IrSnSe (P21/c, no. 14) by AM05 → electron effective mass m* 2.65 m_e
1T-niobium disulfide by r2SCAN+D3(BJ) → atomic volume 19.3 A^3/atom
MnVFeSi (I-4m2), 3 + 3 superlattice by PBEsol (remark: doubtful) → atomic volume 11.4 A^3/atom
Zn4S2TeSe (I-4, no. 82), 1/1 superlattice by HSE06 → theoretical energy gap 2.49 eV
Ag8InSbBi2 (P-4m2, no. 115), 1/1 superlattice by r2SCAN+D3(BJ)-ATM → mean density of states in a window of roughly ±0.4 eV centred on E_F 0.343 states/eV per atom
Ag2B (P63/mmc) by PBEsol → mean density of states in a window of roughly ±0.4 eV centred on E_F 0.335 states/eV per atom, highest Γ-point phonon frequency of the simulation cell 459.2 1/cm
ordered Sr0.5Ca0.5O (R-3m, no. 166), 2/2 superlattice by PBEsol → hole conductivity effective mass (directional harmonic mean) 0.965 m_e, isotropic shear modulus μ (Hill approximation) 66.93 GPa, polycrystalline Young's modulus (Hill) 165.0 GPa, Poisson's ratio (Hill) 0.233, v_L (polycrystal) 6.645 km s⁻¹, transverse elastic wave velocity in the polycrystal 3.921 km s⁻¹
Ti4ZnGaN2 (P-3m1, no. 164), 2/2 superlattice by PET-OMAD-S (machine-learned potential) → formation enthalpy -1.27 eV per atom
TiCrMo2C2N2 (P3m1, no. 156), 1/1 superlattice by PET-OMat-S (machine-learned potential) → isotropic shear modulus μ (Hill approximation) 200.9 GPa, polycrystalline Young's modulus (Hill) 498.0 GPa, highest Γ-point phonon frequency of the simulation cell 732.8 1/cm, Poisson's ratio (Hill) 0.239, v_L (polycrystal) 8.915 km s⁻¹, transverse elastic wave velocity in the polycrystal 5.219 km s⁻¹
LaAlTeSe (Pm, no. 6), 1/1 superlattice by r2SCAN → atomic volume 27.9 A^3/atom
CoNiSi2 (P21) by PBEsol → mean density of states in a window of roughly ±0.4 eV centred on E_F 0.360 states/eV per atom
TaCo2 (Fd-3m, no. 227) by PBEsol → mean density of states in a window of roughly ±0.4 eV centred on E_F 1.400 states/eV per atom, spin polarization around the Fermi energy -9.58 %, largest local magnetic moment (spin contribution) 0.282 μB
Hf2InN (R-3m) by MS0 (remark: doubtful: it includes the strain energy of another functional's geometry) → formation enthalpy -1.05 eV per atom
GaSe, sheet, two layers, parallel, Se over Se by LDA → interlayer binding energy of the bilayer 0.066 J/m²
fluorite-type PtIn2 by HSE12s → Poisson's ratio (Hill) 0.359, v_L (polycrystal) 3.746 km s⁻¹, transverse elastic wave velocity in the polycrystal 1.755 km s⁻¹, θ_D from the mean sound velocity 210.5 K
K2TiCl5 (P4/mmm) by HSE06 → largest local magnetic moment (spin contribution) 0.890 μB